DFT results

WC run on Cu3TeS3Cl (space group R3m), +3% shear strain between [1-100] and [11-20] finished: electron effective mass = 0.55 electron masses
rev-vdW-DF2 run on ZrTiS3Se (space group P3m1), +2% uniaxial strain along [11-20] finished: density of states within about 0.2 eV of the Fermi level = 0.197 states/eV per atom, energy relative to the unstrained cell = 2.805 meV/atom, uniaxial stress, positive in tension = 2.201 GPa
r2SCAN run on trigonal HfNb5CN5 (space group P3m1), at 12 GPa finished: volume = 10.6 Å³ per atom
PBE run on TaNbSe5 (space group Cmcm), at 2 GPa finished: volume = 38.2 Å³ per atom
LDA run on Al3As2Sb (space group P3m1), -1% biaxial strain in the (0001) plane (remark: doubtful) finished: electron effective mass = 0.20 electron masses
MACE-MPA-0 (machine-learned potential) run on monoclinic SnSiO4 (space group P2), (100)-plane biaxial strain: +2.4% finished: volume = 15.3 Å³ per atom
r2SCAN run on WGeO4 (space group Pnna), +0.5% biaxial strain in the (010) plane finished: electron effective mass = 2.31 electron masses
EAM (force field) run on rhombohedral Co2Pd2Ni (space group R3m) (remark: without LO-TO splitting) finished: highest zone-center phonon = 289 cm⁻¹
PBEsol run on rhombohedral GaF3 (gallium(III) fluoride) (space group R-3c) finished: lowest optical phonon at the zone centre (negative if imaginary) = 137.3 cm⁻¹, mean electronic relative permittivity = 2.343, long-wavelength refractive index (mean over directions) = 1.531, birefringence (extraordinary less ordinary index) = 0.010; vs experiment: refractive index 1.457 (at 589 nm)
PET-OMAD-S+D3(BJ) (machine-learned potential) run on tetragonal Y2Sc4InN7 (space group I4mm) finished: volume = 12.0 Å³ per atom
PBEsol run on rhombohedral AlB3N2P2 (space group R3m), at 9 GPa finished: change in volume = -4.107 %
vdW-DF run on palmierite-type strontium orthovanadate, under uniaxial strain of +2.4% in the [0001] direction, other dimensions fixed finished: electron effective mass = 2.30 electron masses